DFT results

protonolysis reaction MoBr4(g) + HCOOH(g) → Mo(HCOO)Br3(g) + HBr(g) by transition-state theory with Eckart tunneling on PBE0-D3(BJ)//ωB97X-D3(BJ) (remark: the same calculation in ωB97M-V missed its lab check on rates) -> common logarithm of the high-pressure limiting rate coefficient in cm³ molecule⁻¹ s⁻¹ at 100 °C -19.6, common logarithm of the high-pressure limiting rate coefficient in cm³ molecule⁻¹ s⁻¹ at 200 °C -18.3, common logarithm of the high-pressure limiting rate coefficient in cm³ molecule⁻¹ s⁻¹ at 300 °C -17.4, common logarithm of the high-pressure limiting rate coefficient in cm³ molecule⁻¹ s⁻¹ at 400 °C -16.7
a shorted capacitor of polar (Pca21) HfO2 (001) between Ti-ended TiN(111) electrodes, 8 cation planes thick, rock-salt TiN strained to fit the film, abrupt single-domain model, polarization counted from cubic fluorite, with 1 O removed for each outermost cation at its top interface by RPBE on r2SCAN+rVV10 geometries (remark: not checked against measurements; electrons in the film probably pin an interface's barrier; such voltages were far off in lab checks, mostly with the wrong sign) -> (φn^top − φn^bottom)/e at zero displacement field -0.34 V
amorphous In-Ga-Zn oxide (In:Ga:Zn = 1:1:2), O atom (bonded to 3 In and 1 Zn; 3.48 Å from the defect) at an O vacancy holding one H (charge -1; as H on metal; the missing O was bonded to 1 In, 1 Ga and 2 Zn; nearest metals In at 2.0 Å, Zn at 2.0 Å, Zn at 2.1 Å, Ga at 2.2 Å and Zn at 3.4 Å) by HSE06 on r2SCAN geometries (remark: such values missed their lab check; a learned potential made the glass; metals trap two of the electrons, and in HSE06 such forms are almost never as stable as charge +1) -> electric quadrupole coupling constant C_Q of the O-17 nucleus 1.29 MHz
the gas-phase dissociative ionization e⁻ + Hf(SiCl3)(NMe2)3 → Hf(SiCl3)(NMe2)2⁺ (rearranged) + NMe2 + 2 e⁻ by ωB97M-V//ωB97X-D3(BJ) (remark: not checked against measurements) -> Eth (thermochemical, 0 K) 9.52 eV
amorphous In-Ga-Zn-O (In:Ga:Zn = 3:2:1), O atom (bonded to 2 In and 2 Ga; 2.96 Å from the defect) at an O vacancy holding one H (charge +1; as H on metal; the missing O was bonded to 1 In, 1 Ga and 1 Zn; nearest metals Ga at 1.7 Å, In at 2.0 Å, Zn at 3.2 Å, Ga at 3.2 Å and In at 3.7 Å) by LAK on r2SCAN geometries (remark: such values missed their lab check; a learned potential made the glass; includes a lasting rearrangement of the glass) -> electric quadrupole coupling constant C_Q of the O-17 nucleus -2.76 MHz
amorphous In-Ga-Zn-O (In:Ga:Zn = 2:3:1), O atom (bonded to 2 Ga; 3.94 Å from the defect) at interstitial H (charge -1; as a hydroxyl; nearest metals Ga at 2.3 Å, Zn at 2.5 Å, Zn at 2.8 Å, Ga at 2.9 Å and In at 2.9 Å) by LAK on r2SCAN geometries (remark: such values missed their lab check; a learned potential made the glass; it may ionize in a larger cell; metals trap two of the electrons, and in HSE06 such forms are almost never as stable as charge +1) -> electric quadrupole coupling constant C_Q of the O-17 nucleus 4.99 MHz
pristine Ru(0001) slab, loss peak (mostly the rock of CH3 bonded to C) in the infrared difference spectrum (after less before, reacting groups only, field normal to the surface, 20 cm-1 line width) of the step ZnEt* → Zn* + Et* (earlier: ZnEt2 dissociates at its bond to Et), cell covering 1.0 square nanometres by r2SCAN+rVV10 (remark: such values missed their lab check in r2SCAN+rVV10; the product may have lower forms) -> harmonic wavenumber 1144 cm⁻¹
α-cristobalite SiO2(101) with 4.9 single silanols per nm², band of the Se-H stretch of SeH bonded to Hf (one mode per cell) at the reacting site after the step O-HfCl3* + H2Se → O-HfCl2(SeH)* + HCl (earlier: HfCl4 binds at O-H and loses Cl as HCl), 1.6 nm² cell by HSE06-D3(BJ) (remark: such values missed their lab check in r2SCAN+rVV10; the product may have lower forms) -> harmonic wavenumber 2439 cm⁻¹
Si(110) with one H on every top Si atom and 3.2 per nm² of further H added, recoil ejection of SiH3 from the surface, single trajectory, recoil energy 4.1 eV, whole SiH3 group kicked along the outward surface normal, 1 Si–Si bond to the surface, group's Si atom 0.91 Å below the topmost atom, 1.25 nm² cell, 0 K by r2SCAN molecular dynamics -> outward normal displacement Δz of SiH3 at 11.77 fs 0.57 Å, outward normal displacement Δz of SiH3 at 22.05 fs 1.01 Å, outward normal displacement Δz of SiH3 at 37.46 fs 1.56 Å, outward normal displacement Δz of SiH3 at 55.54 fs 2.04 Å, outward normal displacement Δz of SiH3 at 79.74 fs 2.51 Å
Al0.67Sc0.33N in the flat-layer P6_3/mmc-type hexagonal structure (planarity imposed), with Zn on 2.08% and Hf on 2.08% of cation sites, zero stress, one Al30Sc16HfZnN48 special quasirandom structure (SQS) by HSE06 on r2SCAN+rVV10 geometries (remark: not checked against measurements) -> valence band top measured from that of the wurtzite phase, using anion alignment 0.98 eV, ΔEc relative to wurtzite (anion-aligned) -0.56 eV
cobalt cluster (n = 3) on a bare IrO2(110) substrate, lowest-energy geometry found, no chemical reaction with the support by r2SCAN+rVV10 (remark: this method missed its lab check; may include a change of the surface itself; rests on an intact structure that is metastable against reacting with the surface; the thin slab distorts; the reference is hcp Co, though this method puts fcc lower) -> ΔE per atom relative to bulk metal 0.48 eV
the gas-phase protolysis BBr3 + PH3 → BBr2PH2 + HBr by PW6B95-D3(BJ)//ωB97X-D3(BJ) (remark: the same calculation in ωB97M-V missed its lab check on activation energies) -> ΔH‡(298 K) relative to separated reactants on the singlet surface 101.2 kJ/mol